Computed values

With LDA, we obtain for trigonal GaAl2 in P-3m1 ((0001) in-plane biaxial strain of +2.4%) (remark: doubtful: the k-mesh, or the interpolation on it, may be too coarse) a mean in-plane stress σ∥ (positive = tensile) of 1.687 GPa. With rVV10, we obtain for monoclinic WMoO6 in Pm ((001) in-plane biaxial strain of +3%) a mean in-plane stress σ∥ (positive = tensile) of 6.668 GPa. With LDA, we obtain for monoclinic AlBN2 in Pm ((001) in-plane biaxial strain of +1.2%) a mean in-plane stress σ∥ (positive = tensile) of 3.557 GPa. Calculations on MgCd5S3Te3 in Pm (+2.4% biaxial strain in the (001) plane) with GGA-PBE yield a mean in-plane stress σ∥ (positive = tensile) of 1.762 GPa. Calculations on orthorhombic ReMoO6 in Cmmm ((100) in-plane biaxial strain of -1.5%) with GGA-PBE yield a mean in-plane stress σ∥ (positive = tensile) of -7.308 GPa. With r2SCAN+rVV10, we obtain for monoclinic W2Mo2Te5SSe2 in Cm ((100) in-plane biaxial strain of -2.4%) a mean in-plane stress σ∥ (positive = tensile) of -4.801 GPa. With GGA-PBEsol, we obtain for SiO2 in P1 (-3.6% biaxial strain in the (001) plane, other dimensions held) a mean in-plane stress σ∥ (positive = tensile) of -3.405 GPa. With r²SCAN, we obtain for C14 HfAl2 in P63/mmc (+2% biaxial strain in the (0001) plane) a mean in-plane stress σ∥ (positive = tensile) of 5.355 GPa. Calculations on 24R-SiC ((0001) in-plane biaxial strain of +2.4%) with LDA yield a mean in-plane stress σ∥ (positive = tensile) of 13.28 GPa. Calculations on tetragonal Hf2GeSiO8 in I-4 ((110) in-plane biaxial strain of -2.4%) with GGA-PBEsol yield a mean in-plane stress σ∥ (positive = tensile) of -9.397 GPa. With GGA-PBE, we obtain for trigonal Cu6In3Al2GaO12 in P-31m ((0001) in-plane biaxial strain of -1%) (remark: doubtful) a mean in-plane stress σ∥ (positive = tensile) of -2.147 GPa. Calculations on tetragonal CuO in P4_2/mmc ((001) in-plane biaxial strain of +1.5%) with GGA-PBE (remark: doubtful) yield a mean in-plane stress σ∥ (positive = tensile) of 2.513 GPa. With LDA, we obtain for trigonal TaNbC in P-3m1 ((11-20) in-plane biaxial strain of -1.5%) a mean in-plane stress σ∥ (positive = tensile) of -8.137 GPa. With GGA-PBE, we obtain for hexagonal Cu2BiSb in P-6m2 ((0001) in-plane biaxial strain of -3%) (remark: doubtful) a mean in-plane stress σ∥ (positive = tensile) of -3.894 GPa. Calculations on InGaAs2 in Cm (-3% biaxial strain in the (001) plane) with GGA-PBEsol yield a mean in-plane stress σ∥ (positive = tensile) of -3.952 GPa. With GGA-PBE, we obtain for alpha-Ge3N4 ((0001) in-plane biaxial strain of -0.8%) a mean in-plane stress σ∥ (positive = tensile) of -2.770 GPa.